First-principles data

Hf5S3Se7 (P3m1, no. 156), tellurium incorporated on the sulfur sublattice (site 1 of 3), 1 in 9 / GW (G0W0@r2SCAN) / calculated max. energy gap near EF: 1.146 eV / calculated occupied-unoccupied gap: 1.146 eV
K2N2O5 (P1), F substituting for O (site 2 of 5), 1 in 20 / HSE06 / calculated max. energy gap near EF: 3.207 eV / calculated occupied-unoccupied gap: 3.207 eV / net μ_spin per cell: 1 μB / maximum local spin moment: 0.310 μB